DFT results

Task: estimate the r²SCAN+rVV10//rev-vdW-DF2 result for HCOOH* dissociation to HCOO* + H* at the (111) surface of rhodium (remark: not checked against measurements; the slab's lower magnetic state isn't used).
Answer: reaction energy relative to isolated adsorbed species, without coadsorbate interactions -0.79 eV

Task: estimate the RPBE//rev-vdW-DF2 result for CH2CCHC* dissociation to CHCCHC* + H* at the (0001) surface of ruthenium (remark: not checked against measurements).
Answer: reaction energy relative to isolated adsorbed species, without coadsorbate interactions -0.19 eV

Task: estimate the r²SCAN+rVV10//rev-vdW-DF2 result for decomposition of adsorbed MoH(CO) to adsorbed MoH and adsorbed CO on the Mo(110) surface (remark: this method puts whole depositions too far uphill).
Answer: reaction energy relative to isolated adsorbed species, without coadsorbate interactions 0.55 eV

Q: What does optB88-vdW//rev-vdW-DF2 give for the decomposition CO2* → CO* + O* over Si-terminated IrSi(011), indexed with b < a < c (remark: not checked against measurements)?
A: The reaction energy relative to isolated adsorbed species, without coadsorbate interactions is 0.34 eV.